Calculated properties

* tBuCOOH adsorbed on amorphous SiO2 with 4.1 Si-CH3 per nm², coverage 0.69 per nm², intact: ωB97M-V//r2SCAN+rVV10 (remark: not checked against measurements; one small patch, and a learned potential made the glass; at best metastable, as a reacted form is lower in r2SCAN+rVV10) adsorbate binding energy E_b (more negative = stronger binding) -0.62 eV